{"formula": "ordered PbS₀.₅Se₀.₅(100) slab", "sg": "P4/nmm", "case": "8.6 Å film", "xc": "TPSS", "remark": "doubtful: it includes the strain energy of another functional's geometry", "specific surface energy [J/m^2]": 0.26}
{"formula": "TaS2", "sg": "R-3m", "case": "sheet, 3 layers", "xc": "optB88-vdW", "Fermi-level density of states [states/eV per atom]": 0.506}
{"formula": "Au2Bi", "sg": "Fd-3m", "case": "neutral Au vacancy, 24-atom cell, Au-rich", "xc": "DFT-PBEsol", "ΔE_f [eV]": 0.85}
{"formula": "PbPTe₃", "sg": "R3̄", "xc": "DFT (LDA)", "m_e* [m_e]": 0.29}
{"formula": "TaWS4", "case": "Cl substituting for S (next to 1 Ta and 2 W) in a sheet, 12.5% Cl", "xc": "DFT (r2SCAN)", "remark": "doubtful", "electron work function [eV]": 5.80}
{"formula": "ordered Cd₀.₅Zn₀.₅S(112̄0) slab", "sg": "R3m", "case": "7.9 Å film", "xc": "RPBE+D3", "conduction band minimum below the vacuum level [eV]": 3.81}
{"formula": "ZrOSe(001) slab", "sg": "P2₁3", "case": "8.7 Å film", "xc": "DFT (r2SCAN)", "calculated minimum vertical band gap [eV]": 2.159}
{"formula": "ordered Ga₀.₃₇₅Al₀.₆₂₅Sb", "sg": "Cm", "case": "neutral aluminum monovacancy (VAl) (site 3 of 4), 32-atom cell", "xc": "revPBE+D3(BJ)", "calculated maximum gap around the Fermi energy [eV]": 0.275, "calculated HOMO-LUMO gap [eV]": 0.000}
{"formula": "kawazulite (Bi₂SeTe₂)", "case": "2D form, 1 layer", "xc": "PBE+D3(BJ)", "calculated minimum vertical band gap [eV]": 1.241, "measured": "Bi2SeTe2 (R-3m): band gap = 0.3 eV (n-type)"}
{"formula": "GaAl2PAs2", "sg": "P3m1", "case": "(11-20) surface, 7.9 Å film", "xc": "DFT (LDA)", "conduction band minimum below the vacuum level [eV]": 4.48}
{"formula": "MgZnSi₂O₆", "sg": "I222", "xc": "DFT-PBEsol", "formation enthalpy [eV per atom]": -2.55}
{"formula": "Nb₃VSe₈", "sg": "P3m1", "case": "neutral vanadium on the niobium site (site 3 of 3), 36-atom cell", "xc": "PBE+D3(BJ)", "average outward movement of the atoms coordinating the defect site [Å]": -0.067, "largest displacement magnitude among host-lattice atoms [Å]": 0.070}
{"formula": "SnSSe", "sg": "P6₃mc", "case": "2D form, 3 layers", "xc": "LDA+SOC", "remark": "doubtful", "VBM depth below vacuum [eV]": 6.40}
{"formula": "rocksalt ZnTe", "xc": "DFT-PBEsol", "unit-cell edge length a [Å]": 5.659, "density [g/cm³]": 7.072, "mean nearest-neighbour distance [Å]": 2.830, "average nearest-neighbor distance around Zn (CN = 6) [Å]": 2.830, "measured": "ZnTe (cubic, F-43m): density = 5.636 g/cm³ (single crystal, 298 K)"}
{"formula": "Ga₂Ge₂O₇", "sg": "C2/c", "xc": "DFT-PBE", "remark": "without LO-TO splitting", "highest optical phonon frequency at Γ [1/cm]": 867}
{"formula": "fluorite-type SrCl2", "sg": "Fm-3m", "case": "(111) surface, 12.0 Å film", "xc": "DFT-PBEsol", "specific surface energy [J/m^2]": 0.20}
{"formula": "BiTeI", "case": "2D form, under +0.75% of biaxial strain in its plane", "xc": "PBE+D3(BJ)", "remark": "doubtful", "VBM depth below vacuum [eV]": 5.73}
{"formula": "Te₂GeO₆", "sg": "P2₁/c", "case": "chlorine-on-oxygen substitution (ClO) (site 2 of 3), 1 in 24", "xc": "DFT-PBEsol", "ΔE_sub [eV]": 2.36}
{"formula": "InAlZnO₄(112̄0) slab", "sg": "R3m", "case": "4.9 Å film", "xc": "DFT-PBE", "specific surface energy [J/m^2]": 1.12}
{"formula": "Ti₂Cu(100) slab", "sg": "I4/mmm", "case": "7.2 Å film", "xc": "vdW-DF-C09", "calculated energy gap [eV]": 0.00}
{"formula": "SnSi7", "sg": "R3", "xc": "DFT-PBE", "unit-cell edge length a [Å]": 9.740, "c-axis length [Å]": 5.806}
{"formula": "B20 RuSi", "xc": "SevenNet-l3i5 (machine-learned potential)", "cell volume per atom [Å^3/atom]": 13.4}
{"formula": "monoclinic ZnWO₄(001) slab", "case": "5.0 Å film", "xc": "vdW-DF", "VBM depth below vacuum [eV]": 7.76}
{"formula": "Ga₂Al₃As₄Sb(112̄0) slab", "sg": "R3m", "case": "4.1 Å film", "xc": "DFT-PBEsol", "VBM depth below vacuum [eV]": 5.39}
{"formula": "FeB-type TiSi(100) slab", "case": "9.8 Å film", "xc": "DFT (LDA)", "electron work function [eV]": 3.28}
{"formula": "ordered Sc₀.₇₅In₀.₂₅N", "sg": "I4/mmm", "case": "neutral indium on the scandium site (InSc) (site 2 of 2), 32-atom cell", "xc": "DFT (r2SCAN)", "calculated maximum gap around the Fermi energy [eV]": 1.009, "calculated HOMO-LUMO gap [eV]": 1.009}
{"formula": "ScInO₃", "sg": "R3̄", "xc": "DFT-PBEsol", "cell volume per atom [Å^3/atom]": 12.1}
{"formula": "GaSb", "sg": "R3m", "case": "silicon-on-gallium substitution (SiGa), under -1.5% of biaxial strain in the (111) plane, 1 in 16", "xc": "PET-OMat-S (machine-learned potential)", "ΔE_sub [eV]": 0.99}
{"formula": "wurtzite HgTe(101̄0) slab", "case": "12.0 Å film", "xc": "DFT-PBEsol", "conduction band minimum below the vacuum level [eV]": 4.46, "measured": "HgTe (F-43m): electron affinity = 5.5 eV"}
{"formula": "TaNbCN", "sg": "R3m", "xc": "PET-OMat-S (machine-learned potential)", "cell volume per atom [Å^3/atom]": 11.2}
{"formula": "WC-type MoP(112̄0) slab", "case": "8.0 Å film", "xc": "PET-MAD-S 1.6 (machine-learned potential)", "specific surface energy [J/m^2]": 2.56}
{"formula": "CdCaPCl", "sg": "P6̄m2", "xc": "PET-OMat-S+D3(BJ) (machine-learned potential)", "cell volume per atom [Å^3/atom]": 26.6}